Computed values

r²SCAN gives an O atom (bonded to 2 Ga and 1 Zn; 3.44 Å from the defect) at interstitial H (charge -1; as a hydroxyl; nearest metals In at 2.7 Å, In at 2.8 Å, Ga at 3.2 Å, In at 3.5 Å and Zn at 3.5 Å) in a-InGaZnO$_4$ model prepared by cooling at 270 K/ps (remark: not checked against measurements; a learned potential made the glass; it may ionize in a larger cell; metals trap two of the electrons, and in HSE06 such forms are almost never as stable as charge +1; without the cell's charged background, about 0.2 eV higher per unit of positive charge; with the core hole its sign may differ) an initial-state O 1s core-level shift (CLS) from the mean O binding energy in the defect-free film of 0.14 eV and an initial-state contribution to the O 1s binding energy shift, referenced to the same atom with no defect present of -0.08 eV.